Simulation summary

DFT-r2SCAN run on AgCuGa2O4 in P-6m2, #187 finished: theoretical VBM–CBM gap = 0.60 eV
DFT-HSE06 run on columbite calcium metaniobate finished: theoretical VBM–CBM gap = 5.47 eV
DFT-HSE06 run on Zr3SnO8 in Cmmm, #65 finished: theoretical VBM–CBM gap = 4.38 eV
DFT-r2SCAN run on Zr6O in R-3, #148, spin polarization neglected finished: theoretical VBM–CBM gap = 0.00 eV
QSGW run on TlPt2Se3 in P-3m1, #164 finished: theoretical VBM–CBM gap = 0.69 eV
HSE06+D3 run on Cu2HgSnTe2Se2 in C2, #5 finished: theoretical VBM–CBM gap = 0.51 eV
DFT-HSE06 run on CuCdGaS3 in I-42d, #122 finished: theoretical VBM–CBM gap = 1.85 eV
DFT-r2SCAN run on Sr3AlHO4 in I4/mcm, #140 finished: theoretical VBM–CBM gap = 5.19 eV
DFT-HSE06 run on Rb3TaO4 in Pnma, #62 finished: theoretical VBM–CBM gap = 5.16 eV
DFT-r2SCAN run on Sc2Ag2Zn15 in R-3m, #166 finished: theoretical VBM–CBM gap = 0.00 eV
DFT-r2SCAN run on NbCd8Zn7Si16P32 in I-4 finished: theoretical VBM–CBM gap = 0.31 eV
r2SCAN0 run on BaCa2O3 in P-3m1, #164 finished: theoretical VBM–CBM gap = 4.88 eV
G0W0 with spin-orbit coupling run on CdAlAsTe in R3m finished: theoretical VBM–CBM gap = 1.20 eV
GW (G0W0 from r2SCAN) run on Ga24TiGe5O48 in P2/m, #10, start: r²SCAN finished: theoretical VBM–CBM gap = 5.22 eV
r2SCANh run on Ca3LaP3 in R3c finished: theoretical VBM–CBM gap = 1.47 eV
DFT-HSE06 run on BaGaAlTe4 in P4/nbm, #125 finished: theoretical VBM–CBM gap = 1.67 eV
DFT-HSE06 run on Cu2GaBSe4 in I-4, #82 finished: theoretical VBM–CBM gap = 2.12 eV
r2SCAN+D4 run on AlO(HNO3)13(XeF2)16(NO3)2(OH)·H2O in Cm, #8 finished: theoretical VBM–CBM gap = 0.00 eV
DFT-HSE06 run on LiIn(CN2)2 in Pbcn, #60 finished: theoretical VBM–CBM gap = 4.30 eV
DFT-r2SCAN run on Sc2Pt2Sn in P4/mbm, #127 finished: theoretical VBM–CBM gap = 0.00 eV
DFT-HSE06 run on CaZn2F6 in Pnma finished: theoretical VBM–CBM gap = 6.94 eV
DFT-HSE06 run on Sc6GeTe5 in C2/m finished: theoretical VBM–CBM gap = 0.00 eV
an optimally tuned hybrid with spin-orbit coupling run on CaCd2As2 in P-3m1, #164 finished: theoretical VBM–CBM gap = 0.85 eV
DFT-HSE06 run on ordered CdGe0.5Si0.5P2 in I-4, #82 finished: theoretical VBM–CBM gap = 2.09 eV
DFT-HSE06 run on bismuth tungstate in Aea2, #41 finished: theoretical VBM–CBM gap = 3.26 eV
DFT-r2SCAN run on NaNi2S2 in P-3m1, #164 finished: theoretical VBM–CBM gap = 0.00 eV
DFT-HSE06 run on RbAgCO3 in Ibca, #73 finished: theoretical VBM–CBM gap = 3.88 eV
QSGW run on Ag2HgGeTeSe3 in Cm, #8 finished: theoretical VBM–CBM gap = 0.58 eV
r2SCAN+U run on Ba15Cu8VO24 in C2, #5 finished: theoretical VBM–CBM gap = 0.70 eV
r2SCANh run on Y16AgZn7S32 in P-43m, #215 finished: theoretical VBM–CBM gap = 0.00 eV
DFT-HSE06 run on CuSbSe in Pnma, #62 finished: theoretical VBM–CBM gap = 0.49 eV
evGW0 run on β-tantalum oxynitride in P21/c, #14 finished: theoretical VBM–CBM gap = 3.16 eV [experimental value: band gap 2.5 eV (approximate value)]